First-principles data

PET-MAD-S 1.6 (machine-learned potential) run on Cu₂GeS₃ (copper germanium sulphide) (Imm2) finished: enthalpy of formation = -0.4 eV/atom [experimental value: Cu2GeS3 (Cc): formation enthalpy -213.7 kJ/mol (298 K, EMF)]